| Compound | Space group | System | Functional | Remark | Result |
|---|---|---|---|---|---|
| Br-passivated 2×1 Si(100) surface with each dimer atom capped by a single Br | - | one impact of a neutral 25 eV H atom, incident along the normal, aimed at a point 0.1 Å from the highest Si atom, on a line that passes 0.77 Å from Br 2.1 Å above the top and 0.10 Å from Si at the top, slab at 0 K | r²SCAN molecular dynamics | not checked against measurements; one trajectory, not a mean | number of substrate bonds left broken 0.00 |
| O adatom on the Mo(110) surface with an initial O areal density of 9.1 nm⁻² | - | 1.75 nm² cell | rev-vdW-DF2 | this method missed its lab check on clean surfaces | formation energy referenced to gas-phase H₂O and H₂ -1.32 eV |
| ferroelectric LiTaO3 | R3c | interstitial H | r²SCAN with HSE06 band edges | a lower state may be missing | highest stable charge state 1 e; lowest charge state that is stable -1 e |
| amorphous indium gallium zinc oxide with an atomic ratio of In:Ga:Zn = 10:1:1 | - | O atom (bonded to 3 In; 2.47 Å from the defect) at interstitial H (charge +1; as a hydroxyl; nearest metals In at 2.5 Å, In at 2.6 Å, In at 2.6 Å, In at 2.9 Å and In at 3.1 Å) | LAK on r²SCAN geometries | such values missed their lab check; a learned potential made the glass | electric quadrupole coupling constant C_Q of the O-17 nucleus 4.62 MHz |
| hydroxyl-covered anatase TiO₂(001) with a terminal OH density of 4.7 × 10¹⁴ cm⁻² | - | F atom (in F5Mo; bonded to Mo, and to Ti of the surface; F-Mo 2.21 Å, F-surface Ti 1.92 Å) of reacted MoF6 (split into F5MoO (with O from the slab, on Ti) and F (on Ti)), coverage 0.78 per nm² | PBEsol ΔSCF on r²SCAN+rVV10 geometries | its lab check passed, but had no case like this; the real surface's full reconstruction is left out; other products may be lower | binding energy Eb of the fluorine 1s level with respect to the vacuum level of the surface without adsorbates (calibrated to one measured line) 690.66 eV |
| InGaZnO₄ (amorphous) | - | O atom (neighbours Ga at 1.86 Å (which has 4 O), Zn at 1.99 Å (4 O), In at 2.14 Å (6 O); 2.71 Å from the defect) at an O vacancy (charge 0; the missing O was bonded to 3 In and 1 Zn; nearest metals In at 1.5 Å, In at 2.0 Å, In at 2.4 Å, Zn at 2.5 Å and Zn at 3.1 Å) | HSE06 ΔSCF on r²SCAN geometries | not checked against measurements; a learned potential made the glass | O 1s core-level binding energy shift relative to the O average in the defect-free film 0.11 eV |
| 4H-SiC | P6₃mc | B–B complex (B_{C}–B_{C}), 4H polytype, charge +1, spin 1/2, on the quasi-cubic site of C and the quasi-cubic site of C, about C1 symmetry, nucleus: B with 4 Si at 1.94 to 2.12 Å, part of the defect, 2.68 Å from the atom with the most spin | r²SCAN on HSE06 geometries | probably depends on the cell's size | CQ(¹¹B) 2.72 MHz; Voronoi atomic spin population ρ 0.082 electrons |
| the aqueous cleavage of the Si-N bond of Si(NH2)2(OH)-N(SiH3)2 (a cluster model of silicon nitride) by HF | - | 3 further explicit waters, etchant at 1 mol/L, associative path | r²SCAN-D4/SMD//B3LYP-D4 | this method missed its lab check; the change with temperature is unreliable; probably overstates the barrier, as another protonated group would leave first; another path, with a much lower barrier, may be taken instead; ωB97M-V's Si-N barriers are far below those from measured etch rates | log10 of the Eyring rate constant per bond (s⁻¹) at 80 °C and 1 M etchant 3.0 |
| gas-phase reaction TaCl4(OEt) → TaHCl4 + MeCHO | - | - | PBE0-D3(BJ) | - | imaginary frequency of the transition state (absolute value) 137 1/cm; length of the C-H bond being cleaved at the first-order saddle point 2.147 angstrom; length of the Ta-O bond being cleaved at the first-order saddle point 2.233 angstrom; transition-state Ta-H bond length (bond being formed) 1.783 angstrom |
| amorphous indium gallium zinc oxide with an atomic ratio of In:Ga:Zn = 5:1:6 | - | O atom (bonded to 4 In; 3.31 Å from the defect) at an O vacancy holding two H (charge 0; as two H on metals; the missing O was bonded to 1 In and 3 Zn; nearest metals Zn at 1.9 Å, Zn at 1.9 Å, In at 2.1 Å, Zn at 2.2 Å and In at 3.6 Å) | r²SCAN | such values missed their lab check; a learned potential made the glass | electric quadrupole coupling constant C_Q of the O-17 nucleus 2.17 MHz; η (EFG) 0.33 |
| MgO (B1) Σ3(221̄)/(001)[11̄0] ATGB | - | - | PBEsol | from thin grains and few k-points, so it can be tenths of an eV off; the two grains' band edges are offset, which narrows the gap | highest occupied eigenvalue relative to the bulk VBM -0.04 eV; lowest unoccupied level relative to the bulk conduction band minimum -0.98 eV |
| amorphous indium gallium zinc oxide with an atomic ratio of In:Ga:Zn = 2:3:1 | - | In atom (bonded to 6 O; 2.54 Å from the defect) at interstitial H (charge -1; as a hydroxyl; nearest metals Ga at 2.5 Å, In at 2.5 Å, Ga at 2.6 Å, Ga at 3.0 Å and Ga at 3.0 Å) | HSE06 on r²SCAN geometries | such values missed their lab check, which had only other elements; a learned potential made the glass; it may ionize in a larger cell; metals trap two of the electrons, and in HSE06 such forms are almost never as stable as charge +1 | ¹¹⁵In NMR quadrupolar coupling parameter C_Q 239 MHz |
| Ti-substituted Pca2₁ HfO₂, 6.25% of cation sites | - | (111) film at +3% biaxial strain, one quasi-random Hf30Ti2O64 cell | r²SCAN+rVV10 | not checked against measurements; linear only in small fields | average low-frequency dielectric constant at constant strain 29.6; κ along the surface normal of the film (static, fixed strain) 27.6; εaa(0) at fixed strain, a being the long axis 21.4; εb at fixed strain (static) 31.6; low-frequency dielectric constant along [001], the polar axis, at constant strain 35.7 |
| β-Si₃N₄(0001) surface bearing 6.0 OH and 6.0 NH per nm², with adsorbed Cl₂ | - | coverage 0.67 per nm², intact | r²SCAN+rVV10 | the surface is metastable, as it has a lower form | sum of the net atomic Bader charges over the adsorbate -0.01 e; shift in the local vacuum level above the surface upon adsorption -0.05 eV |
| La,Mo-codoped polar orthorhombic HfO₂ (Pca2₁) with 6.25% La and 3.12% Mo on the cation sites | - | stress-free, one quasi-random Hf29La2MoO64 cell | r²SCAN+rVV10 | - | average QTAIM atomic charge of La 2.15 e; average QTAIM atomic charge of Hf 2.73 e; average QTAIM atomic charge of Mo 2.84 e; average QTAIM atomic charge of O -1.35 e |
| methylated amorphous SiO2 (a model of SiOCH), with 2.8 Si-CH3 and 1.4 OH per nm² | - | reaction O-[C4H12NSi]* + Ru(EtCp)(dmpd) → O-Ru(EtCp)* + [C4H12NSi]dmpd (Ru(EtCp)(dmpd) = (2,4-dimethylpentadienyl)(ethylcyclopentadienyl)ruthenium) at a full inhibitor layer of bis(dimethylamino)dimethylsilane (bound by SiMe2(NMe2)2 + H* → SiC4H12N* + C2H7N; 0.7 per nm²), 1.45 nm² cell | r²SCAN+rVV10 | not checked against measurements; one patch of a glass that a learned potential made; the slab may have a lower form | final-state energy with products adsorbed, relative to reactants at infinite separation 0.88 eV; E(separated products) − E(separated reactants) 2.95 eV |
| substitutional Cl on Mo sites at the (112)[11̄0] symmetric tilt grain boundary of C11b-MoSi₂ | - | one solute atom per 0.82 nm² | RPBE | not checked against measurements; the solute relaxes over 1 Å off that site | segregation energy at the most stable site, relative to a substitutional site in bulk MoSi₂ (negative = favorable segregation) -1.96 eV |
| CF₂ adsorbate on a clean wurtzite ZnO(101̄0) slab | - | coverage 0.75 per nm², intact | r²SCAN+rVV10 | a bond of the surface opens | sum of the net atomic Bader charges over the adsorbate 0.09 e; shift in the local vacuum level above the surface upon adsorption 0.38 eV |
| amorphous indium gallium zinc oxide with an atomic ratio of In:Ga:Zn = 4:2:3 | - | O atom (bonded to 1 In and 2 Ga; 3.83 Å from the defect) at an O vacancy holding two H (charge +2; as one H on metal and a hydroxyl; the missing O was bonded to 3 In and 1 Zn; nearest metals In at 2.0 Å, Zn at 2.1 Å, In at 2.3 Å, In at 2.7 Å and Ga at 3.1 Å) | HSE06 on r²SCAN geometries | such values missed their lab check; a learned potential made the glass; the sign means little, as η is near 1 | electric quadrupole coupling constant C_Q of the O-17 nucleus 4.71 MHz |
| interstitial N at the metastable form of the coincidence interface of Si-terminated NiSi2(111) with O-terminated α-quartz SiO2(0001) | - | one solute atom per 0.88 nm², matched at 7:4 surface cells, rotated by 19.1°, SiO2 strained by 2.4% and 2.4% | PBEsol | not checked against measurements; an idealized interface, with no sites tried inside the SiO2; the partner has distorted; the clean interface may be only metastable | E_seg at the most stable site, relative to a bulk NiSi₂ interstitial site (negative = bound) -2.66 eV |
| As₂Se₃ | C2/m | Br at the Se position, on the 4i site with 3 As neighbours at a mean 2.62 Å | DD-RSH-CAM | - | nearest-neighbour distance dNN of Br (neighbour: As), charge +1 2.69 angstrom; displacement of Br from the lattice site in charge state +1 0.06 angstrom; nearest-neighbour distance dNN of Br (neighbour: As), charge -1 2.55 angstrom; displacement of Br from the lattice site in charge state -1 0.44 angstrom |
| clean W(110) | - | inhibitor layer of ethanol (bound by EtOH → C2H5O* + ½ H2), 1.48 nm² cell | RPBE//r²SCAN+rVV10 | r2SCAN+rVV10 missed its lab check on layers' densities and losses | differential adsorption reaction energy per molecule, 0 → 0.7 molecules/nm² (negative = exothermic) -0.79 eV; differential adsorption reaction energy per molecule, 0.7 → 1.3 molecules/nm² (negative = exothermic) -0.60 eV; differential adsorption reaction energy per molecule, 1.3 → 2.7 molecules/nm² (negative = exothermic) -0.55 eV; differential adsorption reaction energy per molecule, 2.7 → 3.4 molecules/nm² (negative = exothermic) -0.59 eV; differential adsorption reaction energy per molecule, 3.4 → 4.7 molecules/nm² (negative = exothermic) -0.22 eV; differential adsorption reaction energy per molecule, 4.7 → 5.4 molecules/nm² (negative = exothermic) 0.26 eV |
| silylation channel of the gas-phase Al(CH₃)₃ + SiH₂Cl₂ reaction leading to Al(SiHCl₂)(CH₃)₂ + CH₄ | - | - | ωB97X-D3(BJ) | - | first reactant's reacting Al–C bond length 1.96 angstrom; Mayer bond order of the first reactant's reacting aluminum–carbon bond 1.05; q_Hirshfeld(Al) in the first reactant 0.59 e; R_H–Si (reacting bond in reactant 2) 1.47 angstrom; MBO of the reacting H–Si bond in reactant 2 0.94 |
| 2H-MoTe₂ | P6₃/mmc | As at the Mo position | r²SCAN+rVV10 | - | nearest-neighbour distance dNN of As (neighbour: Te), charge -2 2.71 angstrom; displacement of As from the lattice site in charge state -2 0.85 angstrom |
| alpha-GaN | - | v_{Ga}-mediated Sc_{Ga} diffusion, path: the lowest for long-range travel within one plane, charge -3 | PBEsol | not checked against measurements | Em 2.10 eV |
| amorphous indium gallium zinc oxide with an atomic ratio of In:Ga:Zn = 3:1:2 | - | O atom (bonded to 2 In and 2 Zn; 3.56 Å from the defect) at an O vacancy holding two H (charge +2; as one H on metal and a hydroxyl; the missing O was bonded to 2 In and 1 Ga; nearest metals In at 2.1 Å, In at 2.4 Å, Ga at 2.4 Å, Ga at 3.2 Å and Zn at 3.5 Å) | r²SCAN | not checked against measurements; a learned potential made the glass; without the cell's charged background, about 0.2 eV higher per unit of positive charge; with the core hole its sign may differ | initial-state ΔBE(O 1s) vs. the O mean in the defect-free film 0.12 eV; initial-state chemical shift of the O 1s XPS binding energy from the same atom's defect-free value 0.10 eV |
| α-Ga2O3 | R-3c | Mn on Ga's site, with the pure elements as reservoirs | r²SCAN with HSE06 band edges | not checked against measurements | defect formation energy E^f for a mid-gap Fermi level -0.49 eV; stable charge state q at midgap EF 1 e |
| clean Ru(0001) | - | surface Ru atom (bonded to 9 Ru, and to As of the adsorbate; 0.1 Å above the adsorbate-free surface's top heavy atom) beside intact adsorbed AsH3, coverage 0.99 per nm² | r²SCAN+rVV10 | at best metastable, as a reacted form is lower | shortest Ru–Ru bond 2.63 angstrom; max. Ru-Ru bond distance 2.72 angstrom; Ru(surface)-As(adsorbate) bond distance 2.42 angstrom |
| monoclinic HfO₂ | - | F at an interstitial site, net spin 2 μB at charge +1 and 1 μB at charge 0, in a metastable form at charge 0 | DD-r²SCAN | the same atoms are lower as another defect | generalized coordinate change ΔQ, charge states +1/0 3.66 amu^½ Å; ΔR_max between charge states +1 and 0 0.39 angstrom |
| Al | Fm3̄m | cleavage fracture along a (111) sheet of H_i defects, 1.61 H per nm² or 1 per 9 primitive cells of the plane, neutral cell, cut between atomic planes 2.30 Å apart, with H on the relaxed surface after cleaving | r²SCAN | - | Bader charge on H -0.97 e; nearest H–Al separation 1.908 angstrom; z(H) − z(topmost host atom) 0.89 angstrom |
| rs-GaN with 25 cation% Ca and 12.5 cation% Ta | - | stress-free, one quasi-random Ga30Ca12Ta6N48 cell | PBEsol | not checked against measurements | a-axis lattice constant 4.519 angstrom |
| substitutional fluorine impurity (F_O) in amorphous In-Ga-Zn-O of composition In:Ga:Zn = 1:1:2 | - | at an O site originally bonded to Ga at 1.80 Å, Ga at 1.88 Å, Zn at 1.96 Å, Fermi level at the conduction band minimum, against ½F2 and ½O2 | r²SCAN | a learned potential made the glass; not checked against measurements; one site in one model | energy of formation for charge state +1 -0.31 eV |